Compound, Symmetry, System, Functional, Remark, Smallest-magnitude principal value of the ¹³C hyperfine tensor [MHz], ¹³C hyperfine principal value A2 (intermediate in magnitude) [MHz], ¹³C hyperfine tensor eigenvalue with the largest absolute value [MHz], Core-polarization contribution to the ¹³C isotropic hyperfine coupling constant [MHz]
4H-carborundum, -, "Rh_{i} center, 4H polytype, charge 0, spin 1/2, about C1 symmetry, nucleus: C with 3 Si at 1.77 to 1.97 Å and 1 Rh at 1.96 Å, with the most spin", HSE06 hybrid DFT, -, 16.3, 17.0, 134, -45.6
C (carbon), Fd-3m, "Se_{C} center, charge -1, spin 1/2, about Cs symmetry, nucleus: C with 4 C at 1.51 to 1.55 Å, 3.78 Å from the atom with the most spin, mean of 2 alike", HSE06 hybrid DFT, this charge is never the stable one; probably depends on the cell's size, 25.9, 26.1, 29.1, -0.54